Computed values

When Ag₃AsS₄(100) in I4̄2m, tetragonal (14.1 Å thick film) is calculated with HSE06, the computed smallest direct gap is 2.050 eV.
When Zr₂Rh₂Ag in P4/mbm, tetragonal is calculated with r²SCAN+SOC (remark: doubtful), the density of states within about 0.2 eV of the Fermi level is 0.740 states/eV per atom.